revPBE+D3 predicts that trigonal CsTa₃O₆(SeO₃)₂ [P3̄m1] has a calculated minimum direct band gap of 2.69 eV.
DFT-HSE06 gives α-Cd₃P₂ [P4₂/nmc] (at the r2SCAN geometry) a calculated minimum direct band gap of 0.67 eV. When Cd3P2 (P42/nmc) is measured, the band gap is 0.55 eV (tetragonal).